DFT results

- Ga replacing Hf near the interface of an amorphous HfO2 layer on amorphous InGaZn4O7, 3.8 Å into the amorphous HfO2 from interface 1, at a site bonded to 7 O: HSE06 (remark: one site in one model; shallow levels aren't counted; includes a wider rearrangement of the stack; its depth differs with its charge) equilibrium charge state for EF = E_VBM of a-InGaZn4O7 1 e, stable charge state at the CBM of amorphous InGaZn4O7 -1 e
- oxygen vacancy with incorporated hydrogen near the interface between amorphous Al2O3 and the amorphous InGaZn4O7 beneath it, 0.2 Å into the amorphous InGaZn4O7 from interface 2: HISS (remark: one site in one model; shallow levels aren't counted; the passivant doesn't stay bonded at the defect; includes a wider rearrangement of the stack) equilibrium charge state for EF = E_VBM of a-InGaZn4O7 3 e, stable charge state at the CBM of amorphous InGaZn4O7 1 e